DFT results

Compound & Symmetry & System & Theory & ΔEf [eV] \\
\hline
Ti₃Cu & P4/mmm, #123 & neutral titanium vacancy (V_Ti) (next to 12 Ti), supercell size: 32 atoms, chemical potential limit: Cu-rich & DFT-PBEsol & 2.91 \\